First-principles data

anti-Ruddlesden-Popper Ca4P2O(100) slab, 4.5 Å film | PET-MAD-S 1.6 (machine-learned potential) | surface energy 0.8 J/m²
ordered Sn0.25Si0.75O2 (Cmmm), neutral missing O atom (V(O)) (next to 2 Si and 1 Sn), 24-atom cell | hybrid DFT (HSE06) | computed widest gap near the Fermi level 4.052 eV | computed gap between filled and empty levels 4.052 eV
Hf3CN2 (C2/m), neutral C vacancy, 30-atom cell, from the pure elements | DFT (PBEsol) | formation energy 2.0 eV
ZrSn2SiO8 (Cm) | DFT (PBE) | computed band gap 3.0 eV
CoCu (P-6m2), (11-20) surface, 8.6 Å film | PET-OMat-S (machine-learned potential) | surface energy 2.0 J/m²
Ga2NP(11-20) slab (P3m1), 3.6 Å film | DFT-LDA | electron affinity 3.4 eV
BaSr4Ta2Nb2O15 (P3m1) | DFT (PBEsol) (remark: doubtful) | hole mass (harmonic mean over directions) 1.534 m_e
lead metavanadate (C2/m), two-dimensional structure, 2 layers | rev-vdW-DF2 | hole mass (harmonic mean over directions) 5.532 m_e
ScGe2SbSe5 (P3m1) | rev-vdW-DF2 | lattice constant a 3.961 Å | lattice constant c 15.98 Å | density 5.406 g/cm³ | mean distance to the nearest neighbour 2.745 Å | mean spacing of the layers 15.98 Å
FeTaN2(11-20) slab (P-6m2), 5.9 Å film | DFT (PBE) | work function 3.8 eV
HfZrTi2Si8 (Cm), As substituting for Si (site 5 of 6), 1 in 16 | DFT-LDA (remark: doubtful: it includes the strain energy of another functional's geometry) | substitution energy 0.7 eV
Al2Ga2Sb3Bi (Pmm2) | DFT (PBEsol) | mean distance from Al to its 4 nearest neighbours 2.685 Å
CsCl-type HfRu | vdW-DF-cx | density of states within about 0.2 eV of the Fermi level 0.233 states/eV per atom | mean Fermi velocity 7.148 10⁵ m/s
ordered Zr0.75Ti0.25O2 (I-42m), neutral missing O atom (V(O)) (3-fold site), 24-atom cell, from the pure elements | DFT (PBEsol) | formation energy 5.8 eV
In2BAs3 (P3m1) | MACE-MPA-0 (machine-learned potential) | formation energy 0.1 eV per atom
B2 ZrRu (Pm-3m), W substituting for Zr, 1 in 16 | DFT (PBE) | density of states within about 0.4 eV of the Fermi level 0.469 states/eV per atom